{"formula": "PtCa2N2(011) surface", "sg": "Immm, No. 71", "xc": "r²SCAN", "E_vac − E_F [eV]": 1.95}
{"formula": "Pd2BaLi4(701) surface", "sg": "P42/mnm, No. 136", "xc": "r²SCAN", "E_vac − E_F [eV]": 2.57}
{"formula": "Sc2AsSe(10-10) surface", "sg": "P63/mmc, No. 194", "xc": "r²SCAN", "E_vac − E_F [eV]": 3.66}
{"formula": "InIr2Sr2(111) surface", "sg": "C2/c, No. 15", "xc": "r²SCAN", "E_vac − E_F [eV]": 2.53}
{"formula": "Sc4LiGe4(021) surface", "sg": "Pnma, No. 62", "xc": "r²SCAN", "E_vac − E_F [eV]": 3.71}
{"formula": "LaGeBi", "sg": "Cmcm", "case": "(131) surface", "xc": "r²SCAN+rVV10", "E_vac − E_F [eV]": 3.70}
{"formula": "YTe2(110) surface", "sg": "P4/nmm, No. 129", "xc": "r²SCAN+rVV10", "E_vac − E_F [eV]": 4.37}
{"formula": "Pd3SrP2(11-2) surface", "sg": "C2/m, No. 12", "xc": "r²SCAN", "E_vac − E_F [eV]": 3.76}